First-principles data

Q: What does rev-vdW-DF2 give for ordered WS1.5Se0.5 (Pmn2_1, no. 31) (remark: doubtful)?
A: The CBM effective mass is 0.47 m0.

Task: estimate the PET-OMat-S (machine-learned potential) result for the (11-20) VGaGe2 surface (P3m1, no. 156) (t_film = 4.1 Å).
Answer: specific surface energy 0.5 J/m2

Q: What does PBE+D3(BJ) give for a two-dimensional structure of ordered Mo0.5W0.5S2 (C2/m, no. 12) (layer number N = 1)?
A: The ionisation energy is 5.8 eV.

Task: estimate the PBE result for the point defect B_{Si} (site 2 of 2) in 4H-carborundum (on 1 of 16 sublattice sites).
Answer: unit-cell parameter a 3.070 Å, unit cell dimension c 10.08 Å, average nearest-neighbor distance at the 4-coordinate dopant site 1.765 Å and volumetric strain based on volume per atom -2.035 %

Q: What does SCAN give for a two-dimensional structure of 24H-cadmium diiodide (2 monolayers)?
A: The electron affinity is 3.9 eV.

Experimentally, undoped ZnSiAs2 (chalcopyrite, I-42d) has a band gap of 1.74 eV (298 K, pseudodirect).
Task: estimate the PBE result for a neutral Li interstitial in chalcopyrite ZnSiAs2 (I-42d) (32-atom cell).
Answer: calculated widest DOS gap near the Fermi level E_F 1.050 eV and calculated occupied-unoccupied gap 0.000 eV

Q: What does PBE give for the (110) gamma-copper monoiodide surface (t_film = 10.6 Å) (remark: doubtful: it includes the strain energy of another functional's geometry)?
A: The specific surface energy is 0.1 J/m2.

Q: What does rev-vdW-DF2 give for the (100) PtZrSi2 surface (Pmn2_1, no. 31) (t_film = 8.1 Å)?
A: The E_vac − E_F is 4.4 eV.

Q: What does HSE03 give for ordered In0.25Ga0.75Te (P3m1, no. 156) (at a (0001) biaxial strain of +2%) (remark: doubtful: the step to a band edge, which was taken from another method's bands, may not hold here)?
A: The calculated occupied-unoccupied gap is 0.129 eV.

Task: estimate the PBE result for the (110) surface of zinc-blende SiGe (F-43m) (11.9 Å film, hydrogen-capped).
Answer: excess energy per unit surface area vs. the bulk and free H2 molecules 0.230 J/m2

Task: estimate the r2SCAN+rVV10 result for ordered MoS1.5Se0.5 (P2_1/m, no. 11).
Answer: V/N 19 A^3/atom

Task: estimate the HSE06 result for the point defect Vac_{O}⁰ (site 7 of 7) in FeCaP2O7 (P-1, no. 2) (44-atom supercell).
Answer: calculated occupied-unoccupied gap 3.359 eV, total spin magnetic moment of the cell 16 Bohr magnetons and largest local magnetic moment (spin contribution) 3.746 Bohr magnetons

Q: What does PBE give for a two-dimensional structure of Pb3GeI8?
A: The electron affinity is 3.9 eV.

Q: What does revPBE give for the (100) surface of rutile SnO2 (P42/mnm) (9.5 Å film) (remark: doubtful: it includes the strain energy of another functional's geometry)?
A: The specific surface energy is 0.9 J/m2.

Task: estimate the r²SCAN result for a two-dimensional structure of ordered AlSe0.5S0.5 (remark: doubtful).
Answer: hole eff. mass (directional harmonic avg.) 2.888 m0

Task: estimate the PBE result for the point defect Ge_{Ga}⁰ in GaCaGe (P6_3/mmc, no. 194) (36-atom cell, chemical potentials of the pure elements) (remark: doubtful: it includes the strain energy of another functional's geometry).
Answer: energy of formation 0.5 eV

Task: estimate the PBE0 result for a two-dimensional structure of NiO8ICl (R3, no. 146) (layer number N = 1) (remark: doubtful).
Answer: electron affinity 5.9 eV

Task: estimate the PBEsol result for the point defect Vac_{S}⁰ in zinc blende ZnS (F-43m, no. 216) (32-atom host supercell, Zn-rich regime).
Answer: energy of formation 2.1 eV

When bulk Au (Fm-3m) is measured, the band gap is 0 eV (a metal, no gap).
Q: What does RPBE give for the (0001) surface of 4H-Au (P63/mmc) (12.0 Å film)?
A: The calculated electronic band gap is 0.0 eV.

Task: estimate the r²SCAN result for the point defect Vac_{N}⁰ (site 6 of 6) in AlIn2N3 (P3m1, no. 156) (36-atom supercell) (remark: doubtful: the moment doesn't fit the electron count, so bands are partly filled on this k-mesh).
Answer: total spin magnetic moment of the cell 0.875 Bohr magnetons and largest local magnetic moment (spin contribution) 0.044 Bohr magnetons

Task: estimate the PBEsol result for the point defect Vac_{Sb}⁰ (next to 4 Ga) in AlGa2Sb3 (I-4m2, no. 119) (30-atom supercell at -1% equibiaxial strain parallel to (001), pure elements as reservoirs) (remark: doubtful).
Answer: energy of formation 2.8 eV

Q: What does r²SCAN give for the point defect Ga_{Si} (site 2 of 2) in ordered Ge0.25Si0.75O2 (P2/m, no. 10) (on 1 of 12 sublattice sites)?
A: The substitution energy is 4.4 eV.

Q: What does optB86b-vdW give for hexagonal hafnium diboride?
A: The near-Fermi-level density of states (DOS, window half-width ≈ 0.4 eV) is 0.099 states/eV per atom.

Task: estimate the MACE-MPA-0 (machine-learned potential) result for the (11-20) GaBSb2 surface (P3m1, no. 156) (t_film = 6.0 Å).
Answer: specific surface energy 0.2 J/m2